DFT results

SevenNet-0 (machine-learned potential) predicts that the (110) surface plane of TiMoGe2Si2 [F222] (4.2 Å film) has a surface energy of 0.92 J/m².
DFT (PBE) gives the (100) surface of GaAlN2 [Pmn21] (9.5 Å film) a calculated smallest direct gap of 2.313 eV.
PBEsol+D3 gives bismuth-site lead (Pb(Bi)) (next to 6 Se) in Bi2Sb2Se3Te3 [Cm] (1 in 6) (remark: doubtful: it includes the strain energy of another functional's geometry) a substitution energy of 0.00 eV.
DFT (PBEsol) gives NaLiV2O6 [C2/c] a calculated smallest direct gap of 3.194 eV.
DFT (PBEsol) predicts that SiO2 [I-4m2] has a lattice constant a of 7.221 Å and a lattice constant c of 12.17 Å.
DFT (PBEsol) gives the (001) surface of AlAs [Pa-3] (13.9 Å film) a surface energy of 0.63 J/m².
PET-MAD-S 1.6 (machine-learned potential) gives arsenic-site tin (Sn(As)) in ZnSiAsBi [R3m] (1 in 7) a substitution energy of 1.66 eV.
DFT (PBE) gives the (010) surface of beta-AuSe [C2/m] (3.7 Å film) (remark: doubtful: it includes the strain energy of another functional's geometry) a surface energy of 0.74 J/m².
PBE+D3(BJ) predicts that the (11-20) surface plane of Al4P3As [R3m] (3.9 Å film) has a calculated smallest direct gap of 2.259 eV.
r2SCAN meta-GGA predicts that the (100) surface plane of LaCo2B2 [I4/mmm] (7.1 Å film) has a work function of 3.82 eV.
HSE06@PBE gives a neutral silicon-on-germanium antisite (Si(Ge)) (site 3 of 4) in Ge4SnSiN8 [P1] (28-atom cell) a calculated widest gap near the Fermi level of 2.745 eV and a calculated gap between filled and empty levels of 2.745 eV.
r2SCAN meta-GGA predicts that Cd5ZnSeTe5 [P3m1] has a lattice constant a of 4.527 Å and a lattice constant c of 22.34 Å.
DFT (PBEsol) gives CoNi2Al3 [P-3m1] a lattice constant a of 4.032 Å and a lattice constant c of 4.940 Å.
r2SCAN+D3(BJ) predicts that a neutral sulfur vacancy (V(S)) in paraelectric SbSI (24-atom cell) has a mean outward shift of the defect site's first shell of neighbours of -0.130 Å and a largest shift of a host atom of 0.484 Å.
DFT-LDA gives RhCo4 [Immm] a density of states within about 0.4 eV of the Fermi level of 1.460 states/eV per atom, a spin polarisation near the Fermi level of -22.34 % and a largest spin moment on one atom of 1.636 μB.
DFT (PBEsol) gives the (110) surface plane of W2Mo [Cmme] (5.1 Å film) a work function of 4.42 eV.
LAK predicts that Cd3SeTe2 [Imm2] (remark: doubtful: it includes the strain energy of another functional's geometry) has an energy of formation of -0.67 eV per atom.
r2SCAN meta-GGA predicts that the (010) surface plane of RuIrO4 [Cmmm] (9.5 Å film) has a work function of 6.00 eV.
DFT-LDA gives a sheet of Tl2O [R-3m] (1 layer) a cleavage energy of 0.30 J/m².
DFT (PBEsol) gives the (11-20) surface plane of Ge2Si [P3m1] (5.9 Å film, hydrogen-capped) an electron affinity of 3.21 eV.
DFT (PBE) predicts that the (001) surface plane of rock-salt ScN (15.8 Å film) has a mean distance to the nearest neighbour of 2.223 Å, a distance between the film's outermost nuclei of 13.46 Å and a shortest distance between two atoms of 2.185 Å.
DFT-LDA predicts that zirconium-site nickel (Ni(Zr)) in cubic BaZrO3 [Pm-3m] (1 in 7) has a substitution energy of 9.24 eV.
DFT (PBE) gives the (11-20) surface plane of TiSiC2 [P63mc] (6.3 Å film) a calculated smallest direct gap of 0.964 eV.
DFT-LDA predicts that L12 YIn3 (remark: doubtful: it includes the strain energy of another functional's geometry) has an energy of formation of -0.51 eV per atom.
PET-OMAD-S (machine-learned potential) gives the (11-20) surface of Ga2Al2Sb3As [R3m] (8.7 Å film) a surface energy of 0.54 J/m².
LAK predicts that gallium-site tin (Sn(Ga)) in In3GaBr3 [Pm-3m] (1 in 4) (remark: doubtful) has a density of states within about 0.4 eV of the Fermi level of 0.230 states/eV per atom.
EAM (force field) gives Fe3Ni2 [R-3m] (remark: without LO-TO splitting) a top optical phonon of 413 cm⁻¹.
revPBE gives the (11-20) surface plane of MgCdZn2S4 [P3m1] (7.8 Å film) an electron affinity of 3.50 eV.
DFT (PBEsol) gives the (100) surface plane of WMoN2 [Imm2] (7.2 Å film) a density of states within about 0.2 eV of the Fermi level of 0.644 states/eV per atom.
DFT (PBE) gives the (11-20) surface plane of SrGeMoO6 [P312] (5.2 Å film) a surface energy of 0.42 J/m².
rev-vdW-DF2 predicts that a 2D sheet of VOCl [Pmmn] (2 layers) has a cleavage energy of 0.22 J/m².
DFT (PBEsol) gives a slab cut parallel to the (100) plane of ZnO (about 11 Å thick, with Cd for the outermost Zn) a mean distance to the nearest neighbour of 1.945 Å, a height between the outermost atoms of 9.651 Å and a distance from a replaced site to the nearest atom of the rest of the film of 2.045 Å.